| Formula | Space group | Theory | Remark | ΔE vs. P-6m2 order [meV atom⁻¹] |
|---|---|---|---|---|
| orthorhombic CuNi | Fdd2 | MACE-MPA-0 (machine-learned potential) | - | 10.87 |
| hexagonal Mo2HfN3 | P6_3/mmc | WC | doubtful: it includes the strain energy of another functional's geometry | -20.02 |